Calculated properties

Calculations on V3Si2C2N3 (R3m) with GGA-PBEsol yield a density of states within about 0.2 eV of the Fermi level of 0.468 states/eV per atom, a spin polarisation near the Fermi level of 3.47 % and a largest spin moment on one atom of 0.290 μB. With MVS, we obtain for TaMo₂B₂ (No. 127) (+1.6% equibiaxial strain in (001)) a density of states within about 0.2 eV of the Fermi level of 0.516 states/eV per atom. With r²SCAN, we obtain for Rb₄PtAs₂ (No. 166) (pressurized to 4.5 GPa) a density of states within about 0.2 eV of the Fermi level of 0.906 states/eV per atom. Calculations on Sn5Pb2Si3 (Imm2) (+1% biaxial strain in the (001) plane, other dimensions held) with GGA-PBEsol yield a density of states within about 0.2 eV of the Fermi level of 0.175 states/eV per atom, an energy relative to the unstrained cell of 1.978 meV/atom and a mean in-plane stress, positive in tension of 1.029 GPa. With HSE06+D3(BJ), we obtain for Hf₃S₄Te₂ (No. 156) a density of states within about 0.2 eV of the Fermi level of 0.109 states/eV per atom. With HSE, we obtain for MnCrB₈ (No. 10) a density of states within about 0.2 eV of the Fermi level of 0.053 states/eV per atom, a spin polarisation near the Fermi level of 2.77 % and a largest spin moment on one atom of 0.890 μB. With LDA, we obtain for La3Cu2Sn4 (C2/m) (-2% biaxial strain in the (100) plane) a density of states within about 0.2 eV of the Fermi level of 0.431 states/eV per atom. Calculations on La₂MnIr₃P₄ (No. 115) with r2SCAN+SOC yield a density of states within about 0.2 eV of the Fermi level of 0.433 states/eV per atom. With WC, we obtain for PuPt₂ (No. 227) a density of states within about 0.2 eV of the Fermi level of 2.668 states/eV per atom, a spin polarisation near the Fermi level of 85.36 % and a largest spin moment on one atom of 4.913 μB. Calculations on Fe₂Pd₃Ni₃ (No. 6) (-1.5% equibiaxial strain in (001)) with AM05 yield a density of states within about 0.2 eV of the Fermi level of 1.024 states/eV per atom, a spin polarisation near the Fermi level of -61.28 % and a largest spin moment on one atom of 2.755 μB. Calculations on HfNiGeSi (P4/nmm) with r2SCAN+rVV10 yield a density of states within about 0.2 eV of the Fermi level of 0.506 states/eV per atom. Calculations on UCo₂Ge₂ (No. 139) (+0.8% equibiaxial strain in (001)) with PBEsol+SOC (remark: doubtful: the cells may be in different spin or electronic states, so their differences needn't come from the stated change) yield a density of states within about 0.2 eV of the Fermi level of 2.092 states/eV per atom, a largest spin moment on one atom of 1.226 μB and a largest orbital moment on one atom, in size of 2.024 μB. Calculations on Pt₃AgCu₄ (No. 25) (-3% strain along the [010] axis, no transverse cell relaxation) with optB88-vdW yield a density of states within about 0.2 eV of the Fermi level of 0.454 states/eV per atom. With WC, we obtain for Zr2TiGe (Cmcm) a density of states within about 0.2 eV of the Fermi level of 0.873 states/eV per atom. Calculations on CeNi (No. 63) with GGA-PBEsol yield a density of states within about 0.2 eV of the Fermi level of 2.176 states/eV per atom and a mean Fermi velocity of 1.645 10⁵ m/s. With GGA-PBEsol, we obtain for FePt₂Ni (No. 123) ([110]–[001] shear strain: +2.25%) a density of states within about 0.2 eV of the Fermi level of 0.886 states/eV per atom, a mean Fermi velocity of 3.255 10⁵ m/s, a spin polarisation near the Fermi level of -54.08 %, a largest spin moment on one atom of 3.167 μB, an energy relative to the unstrained cell of 2.792 meV/atom and a shear stress of 2.977 GPa. With AM05, we obtain for YFe₂GeP (No. 107) (uniaxial [110] strain of -2.4%) a density of states within about 0.2 eV of the Fermi level of 0.625 states/eV per atom. Calculations on Y₂Al₃Si₂ (No. 12) with LDA (VWN) yield a density of states within about 0.2 eV of the Fermi level of 0.302 states/eV per atom. With AM05+SOC, we obtain for Hf3Pt2NiAl3 (P-62m) a density of states within about 0.2 eV of the Fermi level of 0.302 states/eV per atom. With rev-vdW-DF2, we obtain for NbSnPtS₆ (No. 156) ([11̄00]–[112̄0] shear strain: +1.12%) a density of states within about 0.2 eV of the Fermi level of 0.273 states/eV per atom, an energy relative to the unstrained cell of 0.448 meV/atom and a shear stress of 0.634 GPa. With OFR2, we obtain for Lu₃PtAu₂ (No. 123) a density of states within about 0.2 eV of the Fermi level of 0.540 states/eV per atom. With HSE, we obtain for Y₄AgZn (No. 123) a density of states within about 0.2 eV of the Fermi level of 0.727 states/eV per atom. With r²SCAN, we obtain for Mn₂CoPt₂Pd₃ (No. 38) a density of states within about 0.2 eV of the Fermi level of 0.484 states/eV per atom, a spin polarisation near the Fermi level of -19.59 % and a largest spin moment on one atom of 3.969 μB. With mBEEF, we obtain for ScIr₂Al (No. 225) (at the lattice parameters of ScIr₂Cd) a density of states within about 0.2 eV of the Fermi level of 0.113 states/eV per atom.